Simulation summary

initially bare TiN(100), after adsorbing 16.8 Cl per nm², reaction Cl(g) → Cl(surface), 0.71 nm² cell by rev-vdW-DF2//r²SCAN+rVV10 (remark: not checked against measurements; a rebuilt layer, which a real surface needn't reach; the slab may be too thin) → mean reaction energy (from zero up to this coverage) -2.94 eV
HCl-adsorbed Ge(100) (θ = 4.7 HCl/nm², clean starting surface: p(2×2), buckled dimers), reaction HCl(g) → HCl(surface, split or whole), 1.28 nm² cell by RPBE//r²SCAN+rVV10 (remark: r2SCAN+rVV10 missed its lab check on metals; a rebuilt layer, which a real surface needn't reach) → mean reaction energy (from zero up to this coverage) -0.81 eV, mean reaction energy (from 3.1 per nm² up to this coverage) 0.17 eV
initially bare NiSi(010) surface (Pnma, shortest axis b) at an adsorbed Br coverage of 0.9 nm⁻², reaction Br(g) → Br(surface), 1.13 nm² cell by r²SCAN+rVV10 (remark: not checked against measurements; the starting surface has a lower form) → mean reaction energy (from zero up to this coverage) -3.41 eV
initially bare InP(110), after adsorbing 12.2 Cl per nm², reaction Cl(g) → Cl(surface), 1.47 nm² cell by HSE06//r²SCAN+rVV10 (remark: r2SCAN+rVV10 missed its lab check on metals; a rebuilt layer, which a real surface needn't reach) → mean reaction energy (from zero up to this coverage) -2.77 eV